formula  space group  system  method  remark  result  measured
hafnium iridium bismuth antimonide Hf$_4$Ir$_4$BiSb$_3$  P-43m  -  PBEsol  doubtful  static ε$_r$ 22.8  -
Y2NS  R3m  -  PBEsol  -  Debye temperature from elastic constants 498.2 K  -
tristrontium aluminate (Sr$_3$Al$_2$O$_6$)  I4/mmm, No. 139  +0.8% biaxial strain in the (001) plane  r2SCAN  -  lattice strain Δd/d$_0$ of the (001) planes -0.413 %  -
Mg2Ni3PdAl2  I4mm  -  WC  -  calculated bandgap energy 0.00 eV  -
SrPdAg4  F-43m  -  vdW-DF2  -  density of electronic states g(E) within roughly 0.2 eV on either side of the Fermi level 0.280 states/eV per atom  -
Sc3RhZn2  P4/mmm  -  r2SCAN  -  density of electronic states g(E) within roughly 0.2 eV on either side of the Fermi level 0.656 states/eV per atom  -
CaMgVI6  P312  +2% biaxial strain in the (0001) plane  MACE-MPA-0+D3(BJ) (machine-learned potential)  without LO-TO splitting  highest optical phonon frequency at Γ 226 cm-1  -
In$_2$ScYN$_4$  Pmm2, No. 25  -2% uniaxial strain along [001]  MS1  -  mean atomic volume 12.8 Å^3/atom  -
SrPtCuZn  R3m  -  PET-OMat-S (machine-learned potential)  -  polycrystalline shear modulus in the Voigt-Reuss-Hill approximation 23.03 GPa; isotropic Young's modulus in the Voigt–Reuss–Hill (VRH) scheme 60.19 GPa; elastic tensor component C$_{11}$ 123.0 GPa; elastic tensor component C$_{12}$ 60.72 GPa; elastic tensor component C$_{13}$ 15.23 GPa; elastic tensor component C$_{33}$ 72.60 GPa  -
Pt$_4$Cr  I4/m, No. 87  -  PBEsol  not the ground state; without LO-TO splitting  highest optical phonon frequency at Γ 194 cm-1  -
SnPbCl4  P-1  -  LDA  doubtful: it includes the strain energy of another functional's geometry  ΔE$_{mix}$ vs. P21/m PbCl$_2$ and P21/m SnCl$_2$ 2.071 meV/atom  -
SnMg$_2$GeAs$_4$  I$\bar{4}$, No. 82  -  TM  -  calculated bandgap energy 1.01 eV  -
iron monosilicide (FeSi)  P6$_3$/mmc, No. 194  -  r2SCAN+SOC  -  magnetic moment 1.02 μB/atom  FeSi (phase not stated): saturation moment per atom 0.1 μB (5 K, disordered alloy, per Fe atom, magnetisation measurements)
YVO4  I41/amd  -  HSE06  -  calculated bandgap energy 4.59 eV  optical gap 4.0 eV (absorption edge, approximate)
Zn$_3$MgCd$_2$O$_6$  P1, No. 1  -  MACE-MPA-0 (machine-learned potential)  -  polycrystalline shear modulus in the Voigt-Reuss-Hill approximation 31.79 GPa; isotropic Young's modulus in the Voigt–Reuss–Hill (VRH) scheme 86.89 GPa; Poisson's ratio (Hill) 0.367; polycrystalline longitudinal sound velocity 5.260 km s⁻¹; polycrystalline transverse sound velocity 2.414 km s⁻¹; Debye temperature from elastic constants 338.2 K  -
KRbO  F$\bar{4}$3m, No. 216  -  vdW-DF-cx  -  mean atomic volume 23.1 Å^3/atom  -